DFT results

formula  space group  case  functional  remark  result  experiment
Rh1 Sc2 Zn1  Fm-3m  -  HSE  -  density of states within about 0.2 eV of the Fermi energy 0.459 states/eV per atom; average Fermi velocity 6.858 10⁵ m/s  -
Br6 Cu1 Mn1  C2/m  Bi substitutional on Cu, 1 in 4  rVV10  doubtful  total spin moment ms of the cell 10 μB  -
Ir1 Pt1 W2 (110) surface  P4/mmm  3.9 Å film  HSE12s  doubtful  density of states within about 0.2 eV of the Fermi energy 0.441 states/eV per atom  -
Mn1 Ni6 Sb1  P-6m2  Pd substitutional on Ni (site 2 of 2), 1 in 18  HSE  not the ground state  density of states within about 0.4 eV of the Fermi energy 0.305 states/eV per atom; DOS spin polarization near EF -21.43 %; total spin moment ms of the cell 22.49 μB; largest on-site spin moment 4.098 μB  -
KNa2YI6  R3  -  RS-DDH  -  calculated maximum gap around the Fermi energy 5.440 eV; calculated E_LUMO − E_HOMO 5.440 eV  -
Pb3 S1 Se2  P21/m  -  GGA-PBEsol  -  heat of formation -0.5 eV atom⁻¹  -
Sn6 V6 Y1  P6/mmm  Sb substitutional on Sn (6-fold site), 1 in 18  HSE  doubtful: it includes the strain energy of another functional's geometry  substitution energy E_sub -0.4 eV  -
S1 Te3 Zn4  Cm  -  SevenNet-l3i5 (machine-learned potential)  -  bulk modulus 49 GPa  -
Hf1 N6 Ti3 Zr2  P2/m  neutral C at an interstitial site, 24-atom cell, from the pure elements  vdW-DF2  doubtful: it includes the strain energy of another functional's geometry  ΔEf 4.4 eV  -
Mo1 O10 Ti1 V2  P4  neutral O vacancy (next to 1 Mo and 1 V), 28-atom cell  r²SCAN  -  avg. 1NN radial relaxation around the defect (+ outward, − inward) 0.030 Å; maximum change in position of a host atom 0.826 Å  -
In3GaTe4  R-3m  (11-20) surface, 6.4 Å film  GGA-PBEsol  -  surface energy per unit area 0.4 J/m²  -
Br2 Cl4 Cs2 Te1 (100) surface  I4/mmm  15.1 Å film  r²SCAN+D4  -  ionization energy 6.5 eV  -
Au1 Ta8 (001) surface  I4/mmm  3.4 Å film  HISS  -  work function 3.8 eV  -
Nb1 Rb1 S3 (010) surface  Cmc21  18.2 Å film  r²SCAN  doubtful: it includes the strain energy of another functional's geometry  surface energy per unit area 0.1 J/m²  -
In1 Mg2 Pd9  P4/mmm  neutral In on the Pd site (site 4 of 4), 24-atom cell  r²SCAN-L  -  density of states within about 0.4 eV of the Fermi energy 0.674 states/eV per atom  -
C3 Ta1 Ti2 (10-10) surface  P-3m1  10.7 Å film  r²SCAN  -  density of states within about 0.2 eV of the Fermi energy 0.255 states/eV per atom  -
S1 Zr2  P-3m1  -  PET-MAD-S 1.6 (machine-learned potential)  -  atomic volume 20 Å^3/atom  -
C5 Hf1 Zr5  P-1  neutral C vacancy (site 2 of 3), 33-atom cell, from the pure elements  PET-OMat-S (machine-learned potential)  -  ΔEf 1.4 eV  -
Pt4 V1  C2/m  Mn substitutional on vanadium, 1 in 6  r²SCAN  doubtful  a-axis length 8.744 Å; b lattice parameter 3.900 Å; c-axis lattice parameter 6.181 Å; average bond length at the dopant site (12 nearest neighbors) 2.773 Å; volume change per atom 0.961 %  -
C1 Sc2  P-3m1  Ca substitutional on Sc, 1 in 18  GGA-PBEsol  -  substitution energy E_sub 1.3 eV  -
Al4 Mo1 Ti1  Imma  -  HSE  -  net magnetization 0.1 μB per atom  -
Co3 Te4  R-3m  neutral native Co interstitial, 28-atom cell, Co-rich  SOGGA  doubtful: it includes the strain energy of another functional's geometry  ΔEf 0.2 eV  -
Pt2 Ta1  I4/mmm  -  PET-MAD-S 1.6 (machine-learned potential)  without LO-TO splitting  highest-frequency Γ mode without LO–TO splitting 183 cm⁻¹  -
K3 Ni1 O2  P41212  Ag substitutional on Ni, 1 in 4  r²SCAN+rVV10  -  total spin moment ms of the cell 3 μB; largest on-site spin moment 0.843 μB  -
Au8 Ge1 (110) surface  I4/mmm  6.2 Å film  r²SCAN  -  work function 5.1 eV  -
Br5 Cl1 La4  C2/m  neutral La vacancy (next to 4 Br and 2 Cl), 30-atom cell, from the pure elements  TM  doubtful: it includes the strain energy of another functional's geometry  ΔEf 0.4 eV  -
B2 Ga2 In1 P5 (11-20) surface  R3m  7.3 Å film  HSE  -  E_vac − E_CBM 4.2 eV  -
Ge  -  -  LDA  -  density of states within about 0.4 eV of the Fermi energy 0.046 states/eV per atom; Voigt–Reuss–Hill shear modulus 48.70 GPa; VRH Young's modulus 119.0 GPa; C11 119.2 GPa; C12 47.34 GPa; C44 59.69 GPa  shear modulus = 54.5 GPa (isotropic aggregate from single-crystal elastic constants), Young's modulus = 131.6 GPa (isotropic aggregate from single-crystal elastic data), C11 = 128.53 GPa (single crystal, 293 K, high purity), C12 = 48 GPa (single crystal, 300 K), C44 = 66.66 GPa (single crystal, 298 K)
Al1 Si1 Sr1 Zn2 (100) surface  I4mm  10.6 Å film  HSE12s  -  calculated electronic band gap 0.0 eV  -
Ni1 Pt3 Ta1 (001) surface  C2/c  8.9 Å film  r²SCAN  -  average nearest-neighbor distance ⟨dNN⟩ 2.629 Å; separation of the film's two opposite outermost atomic planes 6.774 Å; minimum nearest-neighbour distance 2.603 Å  -
PtSeTe  P-3m1  sheet, 1 layer  rev-vdW-DF2  -  density of states within about 0.2 eV of the Fermi energy 0.371 states/eV per atom  -
Pt3 V1 Zn2 (101) surface  P4/mmm  10.7 Å film  r²SCAN  -  work function 4.8 eV  -